- Sn3Si13 (Cm), neutral Li interstitial, 32-atom cell, Si-rich: HSE06 hybrid DFT (remark: doubtful: it includes the strain energy of another functional's geometry) formation energy 0.4 eV
- tetragonal PdLaGeN (No. 129), (100)-oriented surface, 7.9 Å film: HISS electron work function 2.7 eV
- orthorhombic LiCs2PO4 (No. 36), neutral cesium monovacancy (V_Cs) (7-fold site), 32-atom cell, from the pure elements: DFT (PBEsol) formation energy 4.1 eV
- tetragonal Ti3ZnAl2 intermetallic (No. 123), silicon substituting for aluminum (Si_Al), 1 in 18: r2SCAN meta-GGA density of states N(E) averaged over approximately EF ± 0.4 eV 0.835 states/eV per atom
- orthorhombic Rh3CuZn2 intermetallic (No. 65), (010)-oriented surface, 12.6 Å film: HSE06 hybrid DFT density of states N(E) averaged over approximately EF ± 0.2 eV 0.544 states/eV per atom
- tetragonal LaPtPdAl2 intermetallic (No. 129): HSE06 hybrid DFT density of states N(E) averaged over approximately EF ± 0.4 eV 0.566 states/eV per atom
- cubic ScCu2Al intermetallic (No. 225), neutral aluminum antisite on the copper site (Al_Cu), 32-atom cell: WC density of states N(E) averaged over approximately EF ± 0.4 eV 0.327 states/eV per atom
- WNi3 (I4/mmm): mBEEF density of states N(E) averaged over approximately EF ± 0.2 eV 0.661 states/eV per atom, mean magnitude of the group velocity on the Fermi surface 3.175 10⁵ m/s
- orthorhombic TiYNO2 (No. 24), neutral titanium monovacancy (V_Ti), 40-atom cell: HSE06 hybrid DFT calculated HOMO-LUMO gap 1.432 eV, total spin moment ms of the cell 2 μ_B, max. atomic spin moment ms 0.361 μ_B
- D022 NbAl3 (I4/mmm), Cd substituting for Nb, 20% Cd: r2SCAN meta-GGA cell length a 3.905 Å, cell parameter along the c axis 8.475 Å, mean dopant-site bond length (CN = 12) 2.884 Å, per-atom volume change ΔV/V0 2.473 %
- orthorhombic Pb2CoZnCu4Se8 (No. 38): optB88-vdW (remark: doubtful: it includes the strain energy of another functional's geometry) ΔH_mix relative to Cu2CoPbSe4 (I-42m) and Cu2ZnPbSe4 (I-42m) -5.531 meV per atom
- Rb2PdBr3I (Amm2): rMGGAC electron band mass 1.01 m_0
- monoclinic platinum selenide PtSe4 (No. 14), 2D sheet, 2 layers: HSE06+D3(BJ) IP 5.2 eV
- triclinic W2NCl8 (No. 2), carbon substituting for nitrogen (C_N), 1 in 4: HSE06 hybrid DFT (remark: doubtful: it includes the strain energy of another functional's geometry) substitutional energy 2.1 eV
- orthorhombic strontium lanthanum oxide SrLa2O4 (No. 63), barium substituting for lanthanum (Ba_La), 25% Ba: r2SCAN meta-GGA (remark: doubtful: the cells may differ in a second way, such as a distortion that only some of them made, so their differences needn't come from the stated change) calculated widest DOS gap near the Fermi level EF 2.644 eV, calculated HOMO-LUMO gap 0.264 eV
- trigonal PdPtTe3Se (No. 156): MACE-MPA-0 (machine-learned potential) (remark: doubtful: it includes the strain energy of another functional's geometry) formation energy -0.4 eV atom⁻¹
- tetragonal MgBaAsF (No. 129), (100)-oriented surface, 6.5 Å film: HSE06 hybrid DFT E_vac − E_CBM 2.4 eV
- ScInTe2 (R3m), As substituting for Te (site 1 of 2), 1 in 14: r2SCAN+SOC density of states N(E) averaged over approximately EF ± 0.4 eV 0.125 states/eV per atom
- ScHf2Zn9 intermetallic, thin (100)-oriented layer, about 8 Å thick (on the ordered crystal's own axes), with Ag for the outermost Zn: r2SCAN meta-GGA density of states N(E) averaged over approximately EF ± 0.2 eV 0.675 states/eV per atom
- cubic MnNiSn intermetallic (No. 216): r2SCAN+rVV10 density of states N(E) averaged over approximately EF ± 0.2 eV 0.588 states/eV per atom, mean magnitude of the group velocity on the Fermi surface 5.743 10⁵ m/s, electron spin polarization in an energy window around EF -14.80 %, max. atomic spin moment ms 3.885 μ_B
- rhombohedral barium nickel germanide BaNiGe2 (No. 166): MACE-MPA-0 (machine-learned potential) elastic stiffness constant C44 38.32 GPa, νH 0.281, longitudinal sound velocity vl (polycrystalline) 4.059 km s⁻¹, isotropic aggregate VS 2.239 km s⁻¹, Debye temperature ΘD from the average sound velocity 263.2 K
- Ir3PtGe4 (Pm), neutral Pt vacancy, 32-atom cell, from the pure elements: SevenNet-l3i5 (machine-learned potential) formation energy 1.0 eV
- MoB3 (R-3m), S substituting for B, 1 in 24: DFT-LDA density of states N(E) averaged over approximately EF ± 0.4 eV 0.251 states/eV per atom
- tetragonal Zr5Mo intermetallic (No. 123), (110)-oriented surface, 9.3 Å film: MACE-MPA-0 (machine-learned potential) surface energy per unit area 1.5 J/m^2